First-principles data

Calculations on Ti4Zr4Bi3Sb (space group Amm2) with DFT-r2SCAN yield a density of 8.220 g/cm³, a mean distance to the nearest neighbour of 2.868 Å, a lattice constant a of 5.890 Å, a lattice constant b of 5.890 Å, a lattice constant c of 15.20 Å and a mean distance from Bi to its 9 nearest neighbours of 3.008 Å.

With DFT-r2SCAN, we obtain for Hf8CoRhZn2 (space group I4/mmm) a density of 12.59 g/cm³, a mean distance to the nearest neighbour of 2.847 Å, a lattice constant a of 4.555 Å, a lattice constant c of 21.88 Å, a mean distance from Rh to its 8 nearest neighbours of 2.801 Å and a mean distance from Co to its 8 nearest neighbours of 2.801 Å.

With DFT-r2SCAN, we obtain for InB3P2As2 (space group P3m1) a density of 4.658 g/cm³, a mean distance to the nearest neighbour of 2.085 Å, a lattice constant a of 3.192 Å, a lattice constant c of 14.50 Å and a mean distance from the In site to its 4 nearest neighbours of 3.097 Å.

Calculations on SiO2 (space group I-42d) with DFT-r2SCAN yield a density of 2.232 g/cm³, a mean distance to the nearest neighbour of 1.613 Å, a lattice constant a of 4.945 Å, a lattice constant c of 7.313 Å and a shortest distance from Si to another atom of 1.613 Å. In the lab, it shows a = 5.07, c = 7.17 Å (β-cristobalite). In the lab, SiO2 (hexagonal quartz-like) shows a density of 2.65 g/cm³.

With DFT-r2SCAN, we obtain for Cs3RbTe2 (space group P-4m2) a density of 3.512 g/cm³, a mean distance to the nearest neighbour of 3.833 Å, a lattice constant a of 6.277 Å, a lattice constant c of 8.874 Å and a mean distance from the Te site to its 8 nearest neighbours of 3.844 Å.

With DFT-r2SCAN, we obtain for La2S3 (space group P-3m1) a density of 4.613 g/cm³, a mean distance to the nearest neighbour of 2.882 Å, a lattice constant a of 4.652 Å, a lattice constant c of 7.183 Å and a mean distance from the S site to its first shell of neighbours of 2.988 Å. In experiments on La2S3 (γ, I-43d), the density is 4.93 g/cm³.

Calculations on Lu4Si3GeO14 (space group Pm) with DFT-r2SCAN yield a density of 6.525 g/cm³, a mean distance to the nearest neighbour of 1.737 Å, a lattice constant a of 5.042 Å, a lattice constant b of 7.930 Å, a lattice constant c of 7.311 Å and a β of the conventional cell of 109.8 °.

With DFT-r2SCAN, we obtain for TiZrIn (space group P63/mmc) a density of 6.922 g/cm³, a mean distance to the nearest neighbour of 2.863 Å, a lattice constant a of 4.863 Å, a lattice constant c of 5.947 Å and a mean distance from the Ti site to its 11 nearest neighbours of 3.039 Å.

With DFT-r2SCAN, we obtain for Ta2Sb3As (space group P1) a density of 10.34 g/cm³, a mean distance to the nearest neighbour of 2.764 Å, a mean distance from As to its 5 nearest neighbours of 2.771 Å and a mean distance from Sb to its 5 nearest neighbours of 2.892 Å.

Calculations on Na2InBiIBr5 (space group P1) with DFT-PBEsol yield a density of 4.313 g/cm³, a mean distance to the nearest neighbour of 2.927 Å, a lattice constant a of 7.482 Å, a lattice constant b of 7.628 Å, a lattice constant c of 8.125 Å and a mean distance from the Na site to its 6 nearest neighbours of 3.036 Å.

Calculations on As3PTe6 (space group Cm) with r2SCAN+D3(BJ) yield a density of 5.908 g/cm³, a mean distance to the nearest neighbour of 2.665 Å, a lattice constant a of 14.52 Å, a lattice constant b of 3.983 Å, a lattice constant c of 9.964 Å and a β of the conventional cell of 94.86 °.

Calculations on In3BAs3Sb (space group Pmm2) with DFT-r2SCAN yield a density of 5.685 g/cm³, a mean distance to the nearest neighbour of 2.426 Å, a lattice constant a of 4.131 Å, a lattice constant b of 8.402 Å, a lattice constant c of 5.905 Å and a mean distance from the B site to its 4 nearest neighbours of 2.224 Å.

With DFT-r2SCAN, we obtain for V3W5 (space group Im-3m) (under biaxial strain of -0.75% in the (110) plane) a density of 15.12 g/cm³, a mean distance to the nearest neighbour of 2.661 Å, a shortest distance from W to its first shell of neighbours of 2.661 Å, a longest distance from W to its first shell of neighbours of 2.688 Å and a strain normal to the (110) plane of 0.769 %.

Calculations on Zr2CSn MAX phase with DFT-PBEsol yield a density of 7.390 g/cm³, a mean distance to the nearest neighbour of 2.490 Å, a lattice constant a of 3.339 Å, a lattice constant c of 14.57 Å and a mean distance from the Zr site to its 3 nearest neighbours of 2.294 Å. In experiments on it, the density is 7.16 g/cm³ and a = 3.35, c = 14.57 Å (MAX phase).

With DFT-r2SCAN, we obtain for Ca4RuIrRh2N4 (space group Fmmm) a density of 6.259 g/cm³, a mean distance to the nearest neighbour of 2.090 Å, a lattice constant a of 7.515 Å, a lattice constant b of 7.526 Å, a lattice constant c of 13.43 Å and a mean distance from Ir to its 2 nearest neighbours of 1.896 Å.

With DFT-HSE06, we obtain for ScAlWO6 (space group P-31c) a density of 6.250 g/cm³, a mean distance to the nearest neighbour of 1.936 Å, a lattice constant a of 5.042 Å, a lattice constant c of 8.492 Å and a mean distance from the Al site to its 6 nearest neighbours of 1.964 Å.